Calculated properties

[HSE06+D3(BJ)] Ta2WMoS8 [P3m1], neutral W_Ta center (site 1 of 2), 48-atom simulation cell, with respect to the elemental phases (remark: doubtful: it includes the strain energy of another functional's geometry): E_f = 0.83 eV
[r2SCAN+rVV10] V13Cr3 [Amm2], neutral V-on-Cr antisite (next to 1 Cr and 7 V), 32-atom cell, Cr-rich: E_f = -0.13 eV
[DFT (PBEsol)] Hf4GaN2 [P21/m], neutral N_Ga center, 28-atom simulation cell, with respect to the elemental phases (remark: doubtful: it relaxed to a cell whose proportions differ from the given one's by over 8%): E_f = -1.04 eV
[MACE-MPA-0+D3(BJ) (machine-learned potential)] InGa2N2As [P3m1], neutral V_Ga center (next to 4 N), 48-atom simulation cell, with respect to the elemental phases: E_f = 3.86 eV